When ScAuIn (No. 189) is calculated with r²SCAN+SOC, the density of states within about 0.4 eV of the Fermi level is 0.351 states/eV per atom.

When Co4ZrNbGe4 (No. 65) is calculated with GGA-PBEsol, the density of states within about 0.4 eV of the Fermi level is 0.716 states/eV per atom, the shear modulus (Hill average) is 85.17 GPa, the Young's modulus (Hill average) is 222.0 GPa, the highest zone-centre vibration of the computed cell is 365.9 cm⁻¹, the energy of mixing from Co2ZrGe2 and Co2NbGe2 in the I4/mmm structure is 0.537 meV/atom and the Poisson's ratio (Hill average) is 0.303.

We ran r²SCAN on the (110) face of Mg5IrPd4 (No. 123) (9.0 Å film) and found that its work function is 4.17 eV.

We ran r²SCAN+rVV10 on Hg replacing Al (site 1 of 2) in ordered Sc0.625Al0.375N (No. 10) (1 in 6) (remark: doubtful: the moment doesn't fit the electron count, so bands are partly filled on this k-mesh) and found that its net spin moment of the cell is 0.875 μB and its largest spin moment on one atom is 0.177 μB.